First-principles data

CH3C(O)2CHC(CH)O* on Mo(110) was studied in rev-vdW-DF2, where its shortest bond from adsorbate C to surface Mo equals 2.19 Å, its shortest bond from adsorbate O to surface Mo equals 2.09 Å, its longest C-C bond length within the adsorbate equals 1.52 Å and its longest C-O bond length within the adsorbate equals 1.46 Å.